Simulation summary

Calculations on an M-phase (P21/c) ZrO2 (011) film with 10 layers of metal ions and vacuum on both sides (zero adsorbate coverage) with r2SCAN+rVV10 (remark: not checked against measurements) yield a surface stress along the 5.13 Å cell edge (tensile positive) of -1.33 N/m, a surface stress ⊥ 5.13 Å cell edge (+ tensile, − compressive) of 2.06 N/m and a magnitude of the surface shear stress along the 5.13 Å cell edge of 0.23 N/m.